Task: estimate the HSE result for the neutral point defect V_As (next to 3 Al and 1 Ga) in trigonal GaAl3As3Sb (No. 156) (32 atoms per supercell, pure elements as reference) (remark: doubtful: it includes the strain energy of another functional's geometry).
Answer: defect formation enthalpy ΔH_f 4.23 eV

Q: What does M06-SX give for Li2AgPSe4 (I-42m) (remark: doubtful: it includes the strain energy of another functional's geometry)?
A: The energy relative to the composition-weighted average of Li3PSe4 and Ag3PSe4 in their I-42m forms is -16.67 meV atom⁻¹.

Task: estimate the HSE result for tetragonal GaAl4P4As (No. 82).
Answer: theoretical largest energy gap near the Fermi level 2.259 eV and theoretical highest occupied to lowest unoccupied eigenvalue gap 2.259 eV

Q: What does MS-PBEl give for orthorhombic Zr2CuAl5 (No. 55)?
A: The electronic DOS in a window of about ±0.4 eV centered on the Fermi energy is 0.263 states/eV per atom.

Q: What does r²SCAN+D3(BJ) give for the point defect Ga_Sn (site 2 of 2) in monoclinic ZrNbSn2S8 (No. 6) (1/8 substitution) (remark: doubtful)?
A: The substitution energy is -0.40 eV.

Task: estimate the PBEsol+DMFT result for cubic RuFeAl2(110) surface (No. 225) (d_slab = 6.2 Å).
Answer: theoretical VBM–CBM gap 0.00 eV

Task: estimate the r²SCAN+D3(BJ)-ATM result for a neutral P vacancy (site 5 of 7) in In3Ga2Al2P7 (R3m) (42-atom cell, from the pure elements) (remark: doubtful: it includes the strain energy of another functional's geometry).
Answer: defect formation enthalpy ΔH_f 3.44 eV

Q: What does r²SCAN give for a thin (101)-oriented layer of ScAgAs2 (around 11 Å in thickness, indices relative to the ordered structure's axes, outermost Ag exchanged for Pd)?
A: The work function is 3.85 eV.